DFT results

cesium nickel chloride (CsNiCl3) (No. 166)
functional: DFT (LDA)
remark: doubtful
ΔHf: -1.4 eV/atom

Pd3NiGeSi3 (Pm)
functional: PW91
ΔHf: -0.4 eV/atom

MnPtSb (No. 216)
functional: DFT-PBE
ΔHf: -0.4 eV/atom

BaCaTi2O6 (No. 123)
functional: DFT-PBE
ΔHf: -3.1 eV/atom